First-principles data

hybrid DFT (HSE06) gives Ba2CuF14Fe2Mg [C2/c] a highest Fe on-site moment magnitude within atom-centered spheres of 4.10 Bohr magnetons, a highest Cu on-site moment magnitude within atom-centered spheres of 0.82 Bohr magnetons and a highest F on-site moment magnitude within atom-centered spheres of 0.10 Bohr magnetons.